Calculated properties

amorphous Si₃N₄ surface terminated with 4.3 NH₂ and 4.3 NH per nm², etch step (*N)2SiF2 + H2O(g) → (*N)SiF2(OH) + *NH (H2O breaking the Si-N back bond; once the site has reacted with 1 HF), at the silicon atom that originally has 1.59 and 1.60 Å Si-F bonds and 1.72 and 1.73 Å Si-N bonds, losing the 1.72 Å bond, 1.16 nm² per cell by transition-state theory on HSE06-D3(BJ)//r2SCAN+rVV10 (remark: r2SCAN+rVV10 missed its lab check on barriers; its edge-sharing tetrahedra may be unusually reactive; one patch of a glass that a learned potential made; one site of one small amorphous model; the surface is metastable, as it has a lower form) → log10 of the elementary-step rate per free surface site in s⁻¹ from the gas at p = 1 Torr and T = 25 °C -16.7, log10 of the elementary-step rate per free surface site in s⁻¹ from the gas at p = 1 Torr and T = 250 °C -8.7, log10 of the elementary-step rate per free surface site in s⁻¹ from the gas at p = 1 Torr and T = 600 °C -4.3, log base 10 of the per-second reaction rate constant of the adsorbed species at 25 °C -16.2, log base 10 of the per-second reaction rate constant of the adsorbed species at 250 °C -4.1, log base 10 of the per-second reaction rate constant of the adsorbed species at 600 °C 2.4
α-cristobalite SiO2(101) with 4.9 single silanols per nm², reaction O-SiH3* + H2O → O-SiH2(OH)* + H2 (co-reactant's ligand exchange; following O-H* + SiH3(NiPr2) → O-SiH3* + HNiPr2; the grafted Si is bonded to one O of the surface), 1.63 nm² cell by transition-state theory on r2SCAN+rVV10 (remark: this method missed its lab check on barriers) → common logarithm of the barrier-crossing frequency per free site, in s⁻¹, from the gas at 1 Torr and 100 °C -6.0, common logarithm of the barrier-crossing frequency per free site, in s⁻¹, from the gas at 1 Torr and 200 °C -4.8, common logarithm of the barrier-crossing frequency per free site, in s⁻¹, from the gas at 1 Torr and 300 °C -4.0, common logarithm of the barrier-crossing frequency per free site, in s⁻¹, from the gas at 1 Torr and 400 °C -3.5, log10[k(100 °C)/s⁻¹], starting from the adsorbed state -3.6, log10[k(200 °C)/s⁻¹], starting from the adsorbed state -0.7
Si(111):CH₃ (one CH₃ bound to each first-layer Si), etch step (*Si)3Si(CH3) + HF(g) → (*Si)2SiF(CH3) + *SiH (HF breaking the Si-Si back bond), periodic slab with a lateral area of 1.15 nm² by transition-state theory on rev-vdW-DF2//r2SCAN+rVV10 (remark: r2SCAN+rVV10 missed its lab check on barriers; a lower path may exist) → log10 of the elementary-step rate per free surface site in s⁻¹ from the gas at p = 1 Torr and T = 25 °C -31.7, log10 of the elementary-step rate per free surface site in s⁻¹ from the gas at p = 1 Torr and T = 250 °C -16.9, log10 of the elementary-step rate per free surface site in s⁻¹ from the gas at p = 1 Torr and T = 600 °C -8.9, log base 10 of the per-second reaction rate constant of the adsorbed species at 25 °C -24.7
hydrogen-passivated silicon (001) surface with 2×1 periodicity, reaction Si3H8(g) + H* → SiH3* + Si2H6(g) (exchange with a surface group; the molecule's Si atom gives one of its own H atoms to the leaving group, and takes the surface's) at a surface Ge atom next to Si, 2.36 nm² slab cell by transition-state theory on r2SCAN+rVV10 (remark: not checked against measurements) → common logarithm of the barrier-crossing frequency per free site, in s⁻¹, from the gas at 1 Torr and 400 °C -9.5, common logarithm of the barrier-crossing frequency per free site, in s⁻¹, from the gas at 1 Torr and 600 °C -7.0, common logarithm of the barrier-crossing frequency per free site, in s⁻¹, from the gas at 1 Torr and 800 °C -5.5, common logarithm of the barrier-crossing frequency per free site, in s⁻¹, from the gas at 1 Torr and 1000 °C -4.3, log10[k(400 °C)/s⁻¹], starting from the adsorbed state -0.3, log10[k(600 °C)/s⁻¹], starting from the adsorbed state 2.6
otherwise bare GaN(11-20), reaction NH3(g) + C2H5* → NH2* + C2H6(g) (exchange with a surface group; the molecule's H atom bonds to the surface group's C atom, and the rest of the molecule stays on the surface) at a surface Ga atom, co-adsorbed H on an adjacent N, slab supercell with 1.14 nm² surface area per side by transition-state theory on r2SCAN+rVV10 (remark: not checked against measurements) → common logarithm of the barrier-crossing frequency per free site, in s⁻¹, from the gas at 1 Torr and 700 °C 0.4, common logarithm of the barrier-crossing frequency per free site, in s⁻¹, from the gas at 1 Torr and 900 °C 0.8, common logarithm of the barrier-crossing frequency per free site, in s⁻¹, from the gas at 1 Torr and 1100 °C 1.1, log10[k(700 °C)/s⁻¹], starting from the adsorbed state 4.0, log10[k(900 °C)/s⁻¹], starting from the adsorbed state 5.5, log10[k(1100 °C)/s⁻¹], starting from the adsorbed state 6.6
otherwise chlorine-covered germanium (001)-(2×1) surface, reaction SiH2Cl2(g) → SiH2Cl* + Cl* (dissociative adsorption) at the two atoms of one dimer (bare Ge and bare Ge), 2.56 nm² slab cell by transition-state theory on r2SCAN+rVV10 (remark: this method missed its lab check on barriers) → common logarithm of the barrier-crossing frequency per free site, in s⁻¹, from the gas at 1 Torr and 300 °C 1.3, common logarithm of the barrier-crossing frequency per free site, in s⁻¹, from the gas at 1 Torr and 400 °C 1.2, common logarithm of the barrier-crossing frequency per free site, in s⁻¹, from the gas at 1 Torr and 500 °C 1.2, log10[k(300 °C)/s⁻¹], starting from the adsorbed state 6.8, log10[k(400 °C)/s⁻¹], starting from the adsorbed state 7.6, log10[k(500 °C)/s⁻¹], starting from the adsorbed state 8.2
(100) face of ZnCl₂ in the δ phase, ligand transfer Cl* + HCOOH → HCOO* + HCl, which hands HCOO to a top Zn atom (originally bonded to 4 Cl), lateral cell area of 1.82 nm² by transition-state theory on HSE06-D3(BJ)//r2SCAN+rVV10 (remark: r2SCAN+rVV10 missed its lab check on barriers; a lower path may exist) → log10 of the gas-surface reaction rate per open site in s⁻¹ at 1 Torr and 150 °C, gas phase as the initial state -7.5, log10 of the gas-surface reaction rate per open site in s⁻¹ at 1 Torr and 250 °C, gas phase as the initial state -5.9, log10 of the gas-surface reaction rate per open site in s⁻¹ at 1 Torr and 350 °C, gas phase as the initial state -4.7, log10 of the kinetic constant in s⁻¹ for the adsorbed molecule passing over the barrier at 150 °C -0.4, log10 of the kinetic constant in s⁻¹ for the adsorbed molecule passing over the barrier at 250 °C 2.0, log10 of the kinetic constant in s⁻¹ for the adsorbed molecule passing over the barrier at 350 °C 3.7
otherwise H-terminated 4H-SiC(0001) with bilayer steps, reaction C2H2(g) → C2H2* (addition to dangling bonds; one C atom bonds to each site) at an atom of a step's edge and a top atom bonded to it (bare C and bare Si), 2.62 nm² slab cell by transition-state theory on HSE06-D3(BJ)//r2SCAN+rVV10 (remark: r2SCAN+rVV10 missed its lab check on barriers) → common logarithm of the barrier-crossing frequency per free site, in s⁻¹, from the gas at 1 Torr and 1100 °C 4.7, common logarithm of the barrier-crossing frequency per free site, in s⁻¹, from the gas at 1 Torr and 1350 °C 4.5, common logarithm of the barrier-crossing frequency per free site, in s⁻¹, from the gas at 1 Torr and 1600 °C 4.3, log10[k(1100 °C)/s⁻¹], starting from the adsorbed state 11.9, log10[k(1350 °C)/s⁻¹], starting from the adsorbed state 12.0, log10[k(1600 °C)/s⁻¹], starting from the adsorbed state 12.0
clean (100) surface of NiO, etch step CF4(g) → CF3 (on 1 Ni and 1 O) + F (on 1 Ni) (CF4 breaking its C-F bond), lateral cell area of 1.38 nm² by transition-state theory on HSE06-D3(BJ)//r2SCAN+rVV10 (remark: not checked against measurements; its electronic state is in doubt; no Hubbard U) → log10 of the gas-surface reaction rate per open site in s⁻¹ at 1 Torr and 25 °C, gas phase as the initial state -52.6, log10 of the gas-surface reaction rate per open site in s⁻¹ at 1 Torr and 250 °C, gas phase as the initial state -28.6, log10 of the gas-surface reaction rate per open site in s⁻¹ at 1 Torr and 600 °C, gas phase as the initial state -15.6, log10 of the kinetic constant in s⁻¹ for the adsorbed molecule passing over the barrier at 25 °C -45.0, log10 of the kinetic constant in s⁻¹ for the adsorbed molecule passing over the barrier at 250 °C -20.1
α-AlF₃ (01-12) surface with one additional AlF₃ unit on it, ligand transfer F* + HCl → Cl* + HF, which hands Cl to the added Al atom (originally bonded to 5 F), lateral cell area of 1.92 nm² by transition-state theory on ωB97M-V//r2SCAN+rVV10 (remark: r2SCAN+rVV10 missed its lab check on barriers; a higher saddle may lie on the way; the barrier may be largely the molecule's release from another site) → log10 of the gas-surface reaction rate per open site in s⁻¹ at 1 Torr and 150 °C, gas phase as the initial state -5.5, log10 of the gas-surface reaction rate per open site in s⁻¹ at 1 Torr and 250 °C, gas phase as the initial state -4.0, log10 of the gas-surface reaction rate per open site in s⁻¹ at 1 Torr and 350 °C, gas phase as the initial state -2.9, log10 of the kinetic constant in s⁻¹ for the adsorbed molecule passing over the barrier at 150 °C -5.2, log10 of the kinetic constant in s⁻¹ for the adsorbed molecule passing over the barrier at 250 °C -1.6, log10 of the kinetic constant in s⁻¹ for the adsorbed molecule passing over the barrier at 350 °C 0.9
surface-fluorinated α-Al₂O₃(0001), 15.3 F nm⁻², ligand transfer F* + SiCl4 → Cl* + SiFCl3, which hands Cl to a top Al atom (originally bonded to 3 O and 3 F), lateral cell area of 1.37 nm² by transition-state theory on r2SCAN+rVV10 (remark: this method missed its lab check on barriers; a higher saddle may lie on the way; a surface atom is also pulled from its site) → log10 of the gas-surface reaction rate per open site in s⁻¹ at 1 Torr and 150 °C, gas phase as the initial state -33.3, log10 of the gas-surface reaction rate per open site in s⁻¹ at 1 Torr and 250 °C, gas phase as the initial state -26.6, log10 of the gas-surface reaction rate per open site in s⁻¹ at 1 Torr and 350 °C, gas phase as the initial state -22.0, log10 of the kinetic constant in s⁻¹ for the adsorbed molecule passing over the barrier at 150 °C -25.6, log10 of the kinetic constant in s⁻¹ for the adsorbed molecule passing over the barrier at 250 °C -18.3, log10 of the kinetic constant in s⁻¹ for the adsorbed molecule passing over the barrier at 350 °C -13.4
chlorinated monoclinic HfO2(-111), with 9.2 Cl per nm², ligand transfer Cl* + Hacac → acac* + HCl, which hands acac to a top Hf atom (originally bonded to 4 O and 3 Cl), 1.31 nm² cell by transition-state theory on RPBE//r2SCAN+rVV10 (remark: r2SCAN+rVV10 missed its lab check on barriers; a higher saddle may lie on the way; a lower path may exist; includes the strain of a crowded layer) → log10 of the gas-surface reaction rate per open site in s⁻¹ at 1 Torr and 150 °C, gas phase as the initial state -22.3, log10 of the gas-surface reaction rate per open site in s⁻¹ at 1 Torr and 250 °C, gas phase as the initial state -18.0, log10 of the gas-surface reaction rate per open site in s⁻¹ at 1 Torr and 350 °C, gas phase as the initial state -15.1
clean GaAs (110), reaction PH3(g) → PH2* + H* (dissociative adsorption; PH2 goes to the Ga atom and H to the As atom) at two bonded surface atoms (bare Ga and bare As), 1.35 nm² slab cell by transition-state theory on rev-vdW-DF2//r2SCAN+rVV10 (remark: r2SCAN+rVV10 missed its lab check on barriers) → common logarithm of the barrier-crossing frequency per free site, in s⁻¹, from the gas at 1 Torr and 400 °C -2.8, common logarithm of the barrier-crossing frequency per free site, in s⁻¹, from the gas at 1 Torr and 550 °C -1.8, common logarithm of the barrier-crossing frequency per free site, in s⁻¹, from the gas at 1 Torr and 700 °C -1.1, log10[k(400 °C)/s⁻¹], starting from the adsorbed state 3.0, log10[k(550 °C)/s⁻¹], starting from the adsorbed state 4.7, log10[k(700 °C)/s⁻¹], starting from the adsorbed state 5.9
β-ZrF₄(100) slab with one ZrF₄ unit added, ligand transfer F* + SiHCl(CH3)2 → Cl* + SiHF(CH3)2, which hands Cl to the added Zr atom (originally bonded to 6 F), lateral cell area of 1.54 nm² by transition-state theory on ωB97M-V//r2SCAN+rVV10 (remark: r2SCAN+rVV10 missed its lab check on barriers; a lower path may exist) → log10 of the gas-surface reaction rate per open site in s⁻¹ at 1 Torr and 150 °C, gas phase as the initial state -1.0, log10 of the gas-surface reaction rate per open site in s⁻¹ at 1 Torr and 250 °C, gas phase as the initial state -0.9, log10 of the gas-surface reaction rate per open site in s⁻¹ at 1 Torr and 350 °C, gas phase as the initial state -0.7, log10 of the kinetic constant in s⁻¹ for the adsorbed molecule passing over the barrier at 150 °C 4.1, log10 of the kinetic constant in s⁻¹ for the adsorbed molecule passing over the barrier at 250 °C 5.6, log10 of the kinetic constant in s⁻¹ for the adsorbed molecule passing over the barrier at 350 °C 6.6
bare anatase TiO2(101), etch step Br2(g) → Br (on 1 O) + Br (on 1 Ti) (Br2 breaking its Br-Br bond), 1.16 nm² cell by transition-state theory on r2SCAN+rVV10 (remark: not checked against measurements; a lower path may exist) → log10 of the elementary-step rate per free surface site in s⁻¹ from the gas at p = 1 Torr and T = 25 °C -8.4, log10 of the elementary-step rate per free surface site in s⁻¹ from the gas at p = 1 Torr and T = 250 °C -3.8, log10 of the elementary-step rate per free surface site in s⁻¹ from the gas at p = 1 Torr and T = 600 °C -1.3, log base 10 of the per-second reaction rate constant of the adsorbed species at 25 °C -6.1, log base 10 of the per-second reaction rate constant of the adsorbed species at 250 °C 1.8, log base 10 of the per-second reaction rate constant of the adsorbed species at 600 °C 6.0
hydroxylated bixbyite In₂O₃(111) with 3.4 bridging OH/nm², reaction O-GaMe2* + H2O → O-GaMe(OH)* + CH4 (co-reactant's ligand exchange; following O-H* + GaMe3 → O-GaMe2* + CH4; the grafted Ga is bonded to one O and one OH of the surface), 1.78 nm² slab cell by transition-state theory on RPBE//r2SCAN+rVV10 (remark: r2SCAN+rVV10 missed its lab check on barriers; the barrier may be largely the molecule's release from another site) → common logarithm of the barrier-crossing frequency per free site, in s⁻¹, from the gas at 1 Torr and 200 °C -4.1, common logarithm of the barrier-crossing frequency per free site, in s⁻¹, from the gas at 1 Torr and 300 °C -2.9, common logarithm of the barrier-crossing frequency per free site, in s⁻¹, from the gas at 1 Torr and 400 °C -2.1, log10[k(100 °C)/s⁻¹], starting from the adsorbed state 0.8, log10[k(200 °C)/s⁻¹], starting from the adsorbed state 3.6, log10[k(300 °C)/s⁻¹], starting from the adsorbed state 5.4
(010) YF₃, ligand transfer F* + BCl3 → Cl* + BFCl2, which hands Cl to a top Y atom (originally bonded to 8 F), lateral cell area of 1.66 nm² by transition-state theory on rev-vdW-DF2//r2SCAN+rVV10 (remark: r2SCAN+rVV10 missed its lab check on barriers; a lower path may exist; the products lie above the transition state; the saddle may be that of another motion) → log10 of the gas-surface reaction rate per open site in s⁻¹ at 1 Torr and 250 °C, gas phase as the initial state 4.4, log10 of the gas-surface reaction rate per open site in s⁻¹ at 1 Torr and 350 °C, gas phase as the initial state 3.8, log10 of the kinetic constant in s⁻¹ for the adsorbed molecule passing over the barrier at 150 °C 9.6, log10 of the kinetic constant in s⁻¹ for the adsorbed molecule passing over the barrier at 250 °C 10.1, log10 of the kinetic constant in s⁻¹ for the adsorbed molecule passing over the barrier at 350 °C 10.5
Rh(111) at zero adsorbate coverage, etch step CHF3(g) → CHF2 (on 1 Rh) + F (on 1 Rh) (CHF3 breaking its C-F bond), lateral cell area of 0.99 nm² by transition-state theory on rev-vdW-DF2//r2SCAN+rVV10 (remark: not checked against measurements; a lower path may exist; its electronic state is in doubt; r2SCAN+rVV10's magnetism here may be an artefact) → log10 of the gas-surface reaction rate per open site in s⁻¹ at 1 Torr and 25 °C, gas phase as the initial state -24.7, log10 of the gas-surface reaction rate per open site in s⁻¹ at 1 Torr and 250 °C, gas phase as the initial state -12.6, log10 of the gas-surface reaction rate per open site in s⁻¹ at 1 Torr and 600 °C, gas phase as the initial state -5.8, log10 of the kinetic constant in s⁻¹ for the adsorbed molecule passing over the barrier at 25 °C -16.7, log10 of the kinetic constant in s⁻¹ for the adsorbed molecule passing over the barrier at 250 °C -3.9
LaF3(0001), ligand transfer F* + SiCl4 → Cl* + SiFCl3, which hands Cl to a top La atom (originally bonded to 9 F), 1.33 nm² cell by transition-state theory on HSE06-D3(BJ)//r2SCAN+rVV10 (remark: r2SCAN+rVV10 missed its lab check on barriers; other bonds change too) → log10 of the gas-surface reaction rate per open site in s⁻¹ at 1 Torr and 250 °C, gas phase as the initial state 4.4, log10 of the gas-surface reaction rate per open site in s⁻¹ at 1 Torr and 350 °C, gas phase as the initial state 3.9, log10 of the kinetic constant in s⁻¹ for the adsorbed molecule passing over the barrier at 150 °C 8.6, log10 of the kinetic constant in s⁻¹ for the adsorbed molecule passing over the barrier at 250 °C 9.4, log10 of the kinetic constant in s⁻¹ for the adsorbed molecule passing over the barrier at 350 °C 10.0
Cu(111) surface, no adsorbates or surface termination groups, reaction aniline → NHPh* + H* (dissociative adsorption), 0.88 nm² slab cell by transition-state theory on rev-vdW-DF2//r2SCAN+rVV10 (remark: r2SCAN+rVV10 missed its lab check on barriers) → common logarithm of the barrier-crossing frequency per free site, in s⁻¹, from the gas at 1 Torr and 100 °C -4.5, common logarithm of the barrier-crossing frequency per free site, in s⁻¹, from the gas at 1 Torr and 200 °C -3.5, common logarithm of the barrier-crossing frequency per free site, in s⁻¹, from the gas at 1 Torr and 300 °C -2.8, common logarithm of the barrier-crossing frequency per free site, in s⁻¹, from the gas at 1 Torr and 400 °C -2.3, log10[k(100 °C)/s⁻¹], starting from the adsorbed state -2.8, log10[k(200 °C)/s⁻¹], starting from the adsorbed state 0.5
clean (110) surface of IrO₂, etch step CH3F(g) → CH3 (on 1 O) + F (on 1 Ir) (CH3F breaking its C-F bond), lateral cell area of 1.20 nm² by transition-state theory on r2SCAN+rVV10 (remark: not checked against measurements; a lower path may exist; a structure isn't fully relaxed) → log10 of the gas-surface reaction rate per open site in s⁻¹ at 1 Torr and 250 °C, gas phase as the initial state -1.0, log10 of the gas-surface reaction rate per open site in s⁻¹ at 1 Torr and 600 °C, gas phase as the initial state 0.6, log10 of the kinetic constant in s⁻¹ for the adsorbed molecule passing over the barrier at 25 °C -10.7, log10 of the kinetic constant in s⁻¹ for the adsorbed molecule passing over the barrier at 250 °C -0.5, log10 of the kinetic constant in s⁻¹ for the adsorbed molecule passing over the barrier at 600 °C 5.0